| Formula | Case | Theory | Remark | Result |
|---|---|---|---|---|
| the aqueous oxidation of the Si-H bond of Si(BH3⁻)(SiH3)(OH)-H (a cluster model of silicon with boron) by H2O2 | 3 further explicit waters, etchant at 1 mol/L, one-step oxidation | ωB97M-V/C-PCM//B3LYP-D4 | this method missed its lab check | ΔG of the reactant complex vs. separated reactants (25 °C) 21.5 kJ mol⁻¹; ΔGPC relative to isolated reactants (T = 25 °C) -422.6 kJ mol⁻¹ |
| F⁻-induced Si–O bond scission of Si(OH)2F-OH in water | with 3 extra explicit water molecules and 1 M etchant, via an associative route | ωB97M-V/SMD//B3LYP-D4 | this method missed its lab check | ΔG of the reactant complex vs. separated reactants (25 °C) 6.7 kJ mol⁻¹; activation free energy from the separated reactants to the first transition state (Si–F bond formation) at 25 °C 19.4 kJ mol⁻¹; relative Gibbs energy of the intermediate adduct (25 °C, separated reactants taken as zero) -1.3 kJ mol⁻¹; ΔG(separated reactants → TS2) for Si–O bond cleavage with transfer of hydrogen at 25 °C 74.1 kJ mol⁻¹; ΔGPC relative to isolated reactants (T = 25 °C) -0.3 kJ mol⁻¹ |
| the aqueous oxidation of the Ge-Ge bond of Ge(GeH3)(OH)2-GeH3 (a cluster model of germanium) by peracetic acid with HF | 3 further explicit waters, etchant at 1 mol/L, its parts already together, multistep oxidation | ωB97M-V/C-PCM//B3LYP-D4 | this method missed its lab check | ΔG of the reactant complex vs. separated reactants (25 °C) 11.7 kJ mol⁻¹; relative Gibbs energy of the intermediate adduct (25 °C, separated reactants taken as zero) 20.4 kJ mol⁻¹; ΔGPC relative to isolated reactants (T = 25 °C) -366.1 kJ mol⁻¹ |
| the aqueous cleavage of the Si-O bond of Si(OSiH3)2F-OSiH3 (a cluster model of SiO2) by HO2⁻ (keeping its O-O bond) | 3 further explicit waters, etchant at 1 mol/L, associative path | ωB97M-V/SMD//B3LYP-D4 | this method missed its lab check | ΔG of the reactant complex vs. separated reactants (25 °C) 21.1 kJ mol⁻¹; activation free energy from the separated reactants to the first transition state (Si–O bond formation) at 25 °C 26.7 kJ mol⁻¹; relative Gibbs energy of the intermediate adduct (25 °C, separated reactants taken as zero) -19.5 kJ mol⁻¹; ΔG(separated reactants → TS2) for Si–O bond cleavage with transfer of hydrogen at 25 °C 48.0 kJ mol⁻¹; ΔGPC relative to isolated reactants (T = 25 °C) -12.9 kJ mol⁻¹ |
| reaction of aqueous HF with Si(SiH3)2(OH)-H (a cluster model of silicon) that breaks the Si-H bond | with 3 extra explicit water molecules and 1 M etchant, via an associative route | PBE0-D3(BJ)/SMD//B3LYP-D4 | this method missed its lab check | ΔG of the reactant complex vs. separated reactants (25 °C) 15.1 kJ mol⁻¹; relative Gibbs energy of the intermediate adduct (25 °C, separated reactants taken as zero) 62.6 kJ mol⁻¹; G(TS2) − G(separated reactants) for the Si–H bond-breaking and H-transfer step at 25 °C 59.3 kJ mol⁻¹; ΔGPC relative to isolated reactants (T = 25 °C) -58.1 kJ mol⁻¹ |
| aqueous cleavage of the Si-C bond of Si(OH)3-CH2OH (a cluster model of a low-k film, as made or after a plasma) by acid hydrolysis with H3O⁺ | 3 extra explicit H2O, [etchant] = 1 M, dissociative mechanism | DLPNO-CCSD(T)/CBS//B3LYP-D4 plus ωB97M-V/SMD solvation | this method missed its lab check; probably too high, as the hydronium must stay beside the bond | ΔG of the reactant complex vs. separated reactants (25 °C) 29.4 kJ mol⁻¹; Gibbs energy of the first transition state relative to the separated reactants (Si-C breaks and H transfer, 25 °C) 196.3 kJ/mol; ΔG(intermediate) vs. separated reactants (bond broken, site left vacant, 25 °C) 123.1 kJ mol⁻¹; ΔGPC relative to isolated reactants (T = 25 °C) -83.1 kJ mol⁻¹ |
| Si-C bond-breaking step in wet etching of low-k OSG (modeled by the Si(OH)F2-CH3 cluster) by aqueous F⁻ | with 3 extra explicit water molecules and 1 M etchant, via an associative route | DLPNO-CCSD(T)/CBS//B3LYP-D4 plus ωB97M-V/SMD solvation | this method missed its lab check | ΔG of the reactant complex vs. separated reactants (25 °C) 23.5 kJ mol⁻¹; activation free energy from the separated reactants to the first transition state (Si–F bond formation) at 25 °C 27.8 kJ mol⁻¹; relative Gibbs energy of the intermediate adduct (25 °C, separated reactants taken as zero) 14.7 kJ mol⁻¹; Gibbs energy of the second transition state relative to the separated reactants (Si-O forms, Si-C breaks and H transfer, 25 °C) 161.5 kJ/mol; ΔGPC relative to isolated reactants (T = 25 °C) -92.4 kJ mol⁻¹ |
| the aqueous cleavage of the Ti-N bond of Ti(OOH)(OH)2-NHTi(OH)3 (a cluster model of titanium nitride in peroxide) by H2O2 (keeping its O-O bond) | 3 further explicit waters, etchant at 1 mol/L, a path on which the metal first binds the new group | ωB97M-V/SMD//B3LYP-D4 | this method missed its lab check; includes the metal's uptake of water; the metal may hold too few waters; forms with a further bridge, which can be much lower, were left out | ΔG of the reactant complex vs. separated reactants (25 °C) 13.6 kJ mol⁻¹; activation free energy from the separated reactants to the first transition state (Ti–O bond formation) at 25 °C 23.5 kJ mol⁻¹; Gibbs free energy of the intermediate (bond intact, new non-water ligand on the metal) relative to the separated reactants at 25 °C 5.3 kJ mol⁻¹; Gibbs free energy change ΔG on going from the separated reactants to the second TS (Ti–N scission) at 25 °C 54.2 kJ mol⁻¹; ΔGPC relative to isolated reactants (T = 25 °C) -59.7 kJ mol⁻¹ |
| water attack facilitated by HF(aq) on the SiN_x model cluster Si(NH2)3-NH2 with rupture of the Si–N bond | with 3 extra explicit water molecules and 1 M etchant, via an associative route | ωB97M-V/SMD//B3LYP-D4 | this method missed its lab check | ΔG of the reactant complex vs. separated reactants (25 °C) 0.8 kJ mol⁻¹; activation free energy from the separated reactants to the first transition state (Si–O bond formation) at 25 °C 19.4 kJ mol⁻¹; free-energy difference at 25 °C (first intermediate, an adduct, minus separated reactants) -8.6 kJ mol⁻¹; ΔG(separated reactants → adduct Int2) at 25 °C -5.6 kJ mol⁻¹; G(TS2, 2 H transfers) − G(separated reactants) at 25 °C 8.6 kJ mol⁻¹; free energy of adduct intermediate IM3 with respect to the isolated reactants at 25 °C -6.9 kJ mol⁻¹ |
| the aqueous cleavage of the Ge-O bond of Ge(OH)3-OSi(OH)3 (a cluster model of SiGe's oxide) by acid hydrolysis with H3O⁺ | 3 further explicit waters, etchant at 1 mol/L, associative path | LC-ωPBE-D3(BJ)/SMD//B3LYP-D4 | this method missed its lab check; probably too high, as the hydronium must stay beside the bond | ΔG of the reactant complex vs. separated reactants (25 °C) 25.7 kJ mol⁻¹; free-energy difference at 25 °C (first intermediate, an adduct, minus separated reactants) 51.7 kJ mol⁻¹; ΔG(separated reactants → adduct Int2) at 25 °C 71.2 kJ mol⁻¹; ΔGPC relative to isolated reactants (T = 25 °C) 42.6 kJ mol⁻¹ |
| splitting of Ge(OH)2F-OSiH3 (model cluster for the oxide of SiGe) at its Ge–O bond with HF2⁻ as the etchant in aqueous medium | with 3 extra explicit water molecules and 1 M etchant, via an associative route | ωB97M-V/C-PCM//B3LYP-D4 | this method missed its lab check | ΔG of the reactant complex vs. separated reactants (25 °C) 9.0 kJ mol⁻¹; activation free energy from the separated reactants to the first transition state (Ge–F bond formation) at 25 °C 8.9 kJ mol⁻¹; free-energy difference at 25 °C (first intermediate, an adduct, minus separated reactants) -21.9 kJ mol⁻¹; G(TS2) − G(separated reactants) for the Ge–F bond-forming and H-transfer step at 25 °C 13.9 kJ mol⁻¹; ΔG(separated reactants → adduct Int2) at 25 °C -1.0 kJ mol⁻¹; free energy of adduct intermediate IM3 with respect to the isolated reactants at 25 °C -16.2 kJ mol⁻¹ |
| cleavage of the Ge–Ge bond in Ge(GeH3)2F-GeH3 (Ge cluster model) by F⁻ in aqueous solution | with 3 extra explicit water molecules and 1 M etchant, via an associative route | LC-ωPBE-D3(BJ)/SMD//B3LYP-D4 | this method missed its lab check | ΔG of the reactant complex vs. separated reactants (25 °C) 37.0 kJ mol⁻¹; free-energy difference at 25 °C (first intermediate, an adduct, minus separated reactants) 17.5 kJ mol⁻¹; ΔG of the second intermediate vs. separated reactants (bond broken, new group bound to the center, 25 °C) 137.9 kJ mol⁻¹; Gibbs free energy of TS3 (H transfer) relative to the separated reactants at 25 °C 148.0 kJ mol⁻¹; ΔGPC relative to isolated reactants (T = 25 °C) 32.2 kJ mol⁻¹ |
| GeH2(GeH3)-GeH3 + H2O2 reaction in water (Ge–Ge bond oxidation, Ge cluster model) | concerted oxidation with 3 additional explicit waters, etchant concentration 1 mol L⁻¹ | r2SCAN-D4/SMD//B3LYP-D4 | this method missed its lab check | ΔG of the reactant complex vs. separated reactants (25 °C) 28.3 kJ mol⁻¹; Gibbs energy of the transition state relative to the separated reactants (2 Ge-O bonds form, Ge-Ge breaks, O-O breaks and 4 H transfers, 25 °C) 108.3 kJ/mol; ΔGPC relative to isolated reactants (T = 25 °C) -318.5 kJ mol⁻¹ |
| water-induced Si–Ge bond scission in aqueous SiH2(OH)-GeH3 (a molecular model of SiGe) | extra explicit H2O: 3, medium: pure water, mechanism: associative | ωB97M-V/C-PCM//B3LYP-D4 | this method missed its lab check | ΔG of the reactant complex vs. separated reactants (25 °C) 19.1 kJ mol⁻¹; free-energy difference at 25 °C (first intermediate, an adduct, minus separated reactants) 97.6 kJ mol⁻¹; ΔG of the second intermediate vs. separated reactants (bond broken, new group bound to the center, 25 °C) 59.3 kJ mol⁻¹; Gibbs free energy of TS3 (2 H transfers) relative to the separated reactants at 25 °C 68.7 kJ mol⁻¹; ΔGPC relative to isolated reactants (T = 25 °C) -69.2 kJ mol⁻¹ |
| aqueous oxidation of the Si-H bond of SiH(SiH3)2-H (a cluster model of silicon) by H2O2 with HF | 3 extra explicit H2O, preassociated etchant at 1 mol/L, concerted oxidation | r2SCAN-D4/SMD//B3LYP-D4 | this method missed its lab check | ΔG of the reactant complex vs. separated reactants (25 °C) 28.4 kJ mol⁻¹; Gibbs energy barrier at 25 °C measured from the free reactants (Si-H and O-O bond scission, Si-O and H-O bond formation, transfer of 2 H) 98.0 kJ mol⁻¹; ΔGPC relative to isolated reactants (T = 25 °C) -386.7 kJ mol⁻¹ |
| the aqueous cleavage of the Si-Sn bond of SiF3-SnH3 (a cluster model of SiGeSn) by OH⁻ | 3 further explicit waters, etchant at 1 mol/L, associative path | PBE0-D3(BJ)/SMD//B3LYP-D4 | this method missed its lab check | ΔG of the reactant complex vs. separated reactants (25 °C) 37.8 kJ mol⁻¹; free-energy difference at 25 °C (first intermediate, an adduct, minus separated reactants) -61.8 kJ mol⁻¹; Gibbs free energy change ΔG on going from the separated reactants to the second TS (Si–Sn scission) at 25 °C -46.0 kJ mol⁻¹; ΔG of the second intermediate vs. separated reactants (bond broken, new group bound to the center, 25 °C) -69.4 kJ mol⁻¹; G(TS3, Si-O forming) − G(separated reactants) at 25 °C -61.4 kJ mol⁻¹; INT3 free energy at 25 °C referenced to infinitely separated reactants (after bond scission, with a new group on the reaction center) -76.2 kJ mol⁻¹ |